DFT results

formula, symmetry, case, theory, remark, formation energy [eV/atom]
double perovskite barium manganese tungstate, -, -, r2SCAN+U, -, -2.79
CeNdO2Br2, P4mm, -, r2SCAN+rVV10, -, -3.22
CsAg3Se2, C2/m, -, r2SCAN+rVV10, -, -0.53
V0.75Ti0.25O2, Pmma, random substitutional alloy, r2SCAN+U, "The cell didn't keep the structure that is given, since the atoms of one kind of site moved 0.11 Å together, so its values are those of a distorted form", -2.66
Sc6N5, C2/m, -, DFT (r2SCAN), -, -2.00
Sc0.75Mg0.25B2, P6/mmm, random alloy, DFT (r2SCAN), -, -0.72
NiMgGeO4, Fd-3m, random alloy, r2SCAN+U, -, -2.13
Zr2Co0.75Ir0.25, I4/mcm, random alloy, DFT (r2SCAN), -, -0.31